First-principles data

According to RPBE//r2SCAN+rVV10, the etch step (*O)2SiF2 + HF(g) → (*O)SiF3 + *OH (HF breaking the Si-O back bond, with a neighbouring group of the surface as the proton's relay; once the site has reacted with 1 HF) on α-cristobalite SiO₂(101) with a single-silanol density of 4.9 × 10^14 cm⁻² (A = 1.63 nm² per surface cell) (remark: not checked against measurements) has an initial-state adsorption energy E_ads (negative values indicate binding) of -0.25 eV and a ΔE from the separated reactants to the product of -0.30 eV.
At the DFT (r2SCAN) level, the C54 TiSi2(001) / 3 atomic planes of Ta-terminated rock-salt TaN(111) / bcc Mo(110) junction (in bottom-up order, commensurate supercell of 6:14:16 surface cells, at most 2.5% strain, close-packed directions of adjacent crystals misoriented by 18° then 0°, a shortest and c longest) (remark: an idealized interface) shows a layer spacing where the lower TiSi₂ slab meets TaN of 2.27 Å, a shortest Si–N interatomic distance at the lower TiSi₂/TaN interface of 3.48 Å, a shortest Si–Ta interatomic distance at the lower TiSi₂/TaN interface of 2.47 Å, a shortest Ti–N interatomic distance at the lower TiSi₂/TaN interface of 3.72 Å and a shortest Ti–Ta interatomic distance at the lower TiSi₂/TaN interface of 2.66 Å.
According to DFT (PBEsol), Al₀.₆₇Sc₀.₃₃N (wurtzite), Gd content 8.33% of cation sites (cell and ions relaxed to zero stress, single Al₂₈Sc₁₆Gd₄N₄₈ SQS cell) has a longitudinal acoustic velocity along c (open circuit) of 7.65 km s⁻¹.
According to ωB97M-V//ωB97X-D3(BJ), gaseous ZrCl(OMe)⁺ (cation of: chloro(methoxo)zirconium) has a spin multiplicity of the ground state of 2.
At the r2SCAN+rVV10 level, ferroelectric t-PbTiO₃(001) (P4mm) between (001)-oriented platinum plates with no voltage across them (17 cation planes thick, ending in TiO2, fcc Pt strained to fit the film, abrupt single-domain model, with Hf in place of all the outermost cations at its top interface, polarized toward the top interface, planes counted from the interface that the polarization points away from) (remark: not checked against measurements) shows a layer-resolved density of states at E_F for cation layer 13 of 9.1e-05 per eV per cation, a layer-resolved density of states at E_F for cation layer 14 of 0.00046 per eV per cation, a layer-resolved density of states at E_F for cation layer 15 of 0.0051 per eV per cation, a layer-resolved density of states at E_F for cation layer 16 of 0.015 per eV per cation and a layer-resolved density of states at E_F for cation layer 17 of 0.086 per eV per cation.
According to DFT (LDA), polar orthorhombic (Pca21) Hf0.5Zr0.5O2 with Ba on 6.25% of the cation sites and compensating vacancies on 3.12% of the O sites (stress-free, one quasi-random Hf15Zr15Ba2O62 cell) (remark: not checked against measurements) has a VRH bulk modulus of 195 GPa and a G_H of 98 GPa.
At the r2SCAN+rVV10 level, SiMe3Cl adsorbed on fluorinated rutile SnO2(110), with 4.7 terminal F and 4.7 bridging F per nm² (not dissociated, surface concentration 0.78E14 cm-2) shows a net Bader charge of the adsorbate of 0.11 e and a vacuum level shift ΔE_vac due to adsorption of -0.73 eV.
At the hybrid DFT (HSE06) level, an O vacancy near the interface of amorphous Al2O3 on amorphous InGaZnO4 (3.9 Å into the amorphous InGaZnO4 from interface 2, at a site bonded to 3 Ga + 1 Zn) (remark: one site in one model; shallow levels aren't counted; a lower structure may be missing) shows a thermodynamically stable charge state for all Fermi levels in the gap of amorphous InGaZnO₄ of 2 e.
According to r2SCAN on r2SCAN+rVV10 geometries, a freestanding anatase-phase (I41/amd) TiO₂ nanosheet with (100) faces and 8 cation layers ((2×1) surface cell of 72 Å², 7 HF adsorbed per side) (remark: not checked against measurements) has a γ_surf (mean of both faces, relative to the crystal and free HF at 0 K) of -0.98 J/m2 and a reaction energy per HF taken up by the bare film (negative if exothermic) of -1.132 eV.
At the r2SCAN with half a core hole level, the mean spectrum of 8 random O atoms in amorphous In-Ga-Zn oxide (In:Ga:Zn = 5:1:3) (defect-free, quenched sample 1, 1 eV broadening, energy scale calibrated to ZnO's measured peak) (remark: such values missed their lab check; a learned potential made the glass) shows an O K-edge absorption threshold (taken at a cross-section of 0.25 Mb) of 531.51 eV, an O K-edge XAS intensity-weighted average energy (IWAE, 528–548 eV) of 538.40 eV, an O K-edge NEXAFS peak position (1st of 2) of 534.0 eV and an absorption peak position E_peak at the O K edge (peak 2 of 2) of 536.9 eV.
At the r2SCAN+rVV10 level, a Cl atom (in BCl2H5HfN3; bonded to B; one of 2 alike) of the adsorbed product of the step Hf-N-H* + BCl3 → Hf-N-BCl2* + HCl (earlier: HfCl4 binds at N-H and loses Cl as HCl, then NH3 replaces the grafted group's Cl with NH2, releasing HCl (three times)) on (0001) face of beta-Si₃N₄ bearing 6.0 NH₂ and 6.0 NH species per square nanometre (adsorbed at an areal density of 0.67/nm²) (remark: the product may have lower forms) shows an interatomic distance between bonded Cl and B atoms of 1.87 Å and a height h above the top non-H atom of the adsorbate-free slab of 4.0 Å.
At the r2SCAN+rVV10 level, double-layer HfSe₂ with a 180° interlayer rotation and atomic planes stacked AbC CbA from bottom to top (at 1 GPa vertical pressure, sites listed from the bottom up, capitals for anions) (remark: not checked against measurements) shows a ΔE (ΔH) relative to AbC AcB stacking of 106.47 meV per unit cell and a d_int (distance between the layers' facing atomic planes) of 3.554 Å.